Computed values

Calculations on MgRuSn4 (#140) with r2SCAN yield a ħω_p of 2.48 eV, a root mean square (RMS) electron velocity on the Fermi surface of 4.65 ×10⁵ m/s, a figure of merit ρ0λ of 44.3 ×10⁻¹⁶ Ω m², a minimum unscreened plasma frequency of 1.72 eV, a maximum plasma frequency of 3.55 eV and an electrical resistivity times electron mean free path (ρ·λ) for transport along the best axis of 24.3 ×10⁻¹⁶ Ω m².

With r2SCAN, we obtain for Y3Ir3Ga (#63) a ħω_p of 2.83 eV, a root mean square (RMS) electron velocity on the Fermi surface of 3.44 ×10⁵ m/s, a figure of merit ρ0λ of 22.9 ×10⁻¹⁶ Ω m², a minimum unscreened plasma frequency of 1.90 eV, a maximum plasma frequency of 3.88 eV and an electrical resistivity times electron mean free path (ρ·λ) for transport along the best axis of 13.6 ×10⁻¹⁶ Ω m².

With r2SCAN, we obtain for ScFe2BC (#63) a ħω_p of 2.55 eV, a root mean square (RMS) electron velocity on the Fermi surface of 2.83 ×10⁵ m/s, a figure of merit ρ0λ of 23.6 ×10⁻¹⁶ Ω m², a minimum unscreened plasma frequency of 1.49 eV, a maximum plasma frequency of 3.05 eV and an electrical resistivity times electron mean free path (ρ·λ) for transport along the best axis of 17.1 ×10⁻¹⁶ Ω m².

Calculations on Pd8Pt2Sn (#12) with r2SCAN yield a ħω_p of 3.86 eV, a root mean square (RMS) electron velocity on the Fermi surface of 2.79 ×10⁵ m/s, a figure of merit ρ0λ of 11.4 ×10⁻¹⁶ Ω m², a minimum unscreened plasma frequency of 3.55 eV, a maximum plasma frequency of 4.05 eV and an electrical resistivity times electron mean free path (ρ·λ) for transport along the best axis of 10.4 ×10⁻¹⁶ Ω m².

Calculations on Y6RuRh5 (#65) with r2SCAN yield a ħω_p of 4.40 eV, a root mean square (RMS) electron velocity on the Fermi surface of 6.28 ×10⁵ m/s, a figure of merit ρ0λ of 17.1 ×10⁻¹⁶ Ω m², a minimum unscreened plasma frequency of 4.35 eV, a maximum plasma frequency of 4.43 eV and an electrical resistivity times electron mean free path (ρ·λ) for transport along the best axis of 16.6 ×10⁻¹⁶ Ω m².

With r2SCAN+rVV10, we obtain for Au4Sb2Te3 (#12) a ħω_p of 5.25 eV, a root mean square (RMS) electron velocity on the Fermi surface of 7.38 ×10⁵ m/s, a figure of merit ρ0λ of 14.2 ×10⁻¹⁶ Ω m², a minimum unscreened plasma frequency of 4.57 eV, a maximum plasma frequency of 5.62 eV and an electrical resistivity times electron mean free path (ρ·λ) for transport along the best axis of 12.5 ×10⁻¹⁶ Ω m².

Calculations on VCrPt3 (#15) with r2SCAN yield a ħω_p of 2.46 eV, a root mean square (RMS) electron velocity on the Fermi surface of 2.24 ×10⁵ m/s, a figure of merit ρ0λ of 21.0 ×10⁻¹⁶ Ω m², a minimum unscreened plasma frequency of 2.06 eV, a maximum plasma frequency of 3.09 eV and an electrical resistivity times electron mean free path (ρ·λ) for transport along the best axis of 16.2 ×10⁻¹⁶ Ω m².

With r2SCAN, we obtain for Zr6FeZn2 (#189) a ħω_p of 2.98 eV, a root mean square (RMS) electron velocity on the Fermi surface of 2.57 ×10⁵ m/s, a figure of merit ρ0λ of 16.4 ×10⁻¹⁶ Ω m², a minimum unscreened plasma frequency of 2.25 eV, a maximum plasma frequency of 4.06 eV and an electrical resistivity times electron mean free path (ρ·λ) for transport along the best axis of 10.8 ×10⁻¹⁶ Ω m².

Calculations on Sr3ScSn6 (#167) with r2SCAN yield a ħω_p of 2.12 eV, a root mean square (RMS) electron velocity on the Fermi surface of 3.04 ×10⁵ m/s, a figure of merit ρ0λ of 36.5 ×10⁻¹⁶ Ω m², a minimum unscreened plasma frequency of 1.84 eV, a maximum plasma frequency of 2.25 eV and an electrical resistivity times electron mean free path (ρ·λ) for transport along the best axis of 33.7 ×10⁻¹⁶ Ω m².

Calculations on CaCo4Ga8 (I4/mmm) with r2SCAN yield a ħω_p of 2.73 eV, a root mean square (RMS) electron velocity on the Fermi surface of 3.42 ×10⁵ m/s, a figure of merit ρ0λ of 24.1 ×10⁻¹⁶ Ω m², a minimum unscreened plasma frequency of 2.51 eV, a maximum plasma frequency of 2.83 eV and an electrical resistivity times electron mean free path (ρ·λ) for transport along the best axis of 23.4 ×10⁻¹⁶ Ω m².

With r2SCAN, we obtain for Fe2Pd6B (#225) a ħω_p of 2.73 eV, a root mean square (RMS) electron velocity on the Fermi surface of 3.74 ×10⁵ m/s and a figure of merit ρ0λ of 25.9 ×10⁻¹⁶ Ω m².

With r2SCAN, we obtain for Zr3Ni6Ge5 (Pmmn) a ħω_p of 2.19 eV, a root mean square (RMS) electron velocity on the Fermi surface of 2.44 ×10⁵ m/s, a figure of merit ρ0λ of 27.5 ×10⁻¹⁶ Ω m², a minimum unscreened plasma frequency of 1.47 eV, a maximum plasma frequency of 3.00 eV and an electrical resistivity times electron mean free path (ρ·λ) for transport along the best axis of 16.0 ×10⁻¹⁶ Ω m².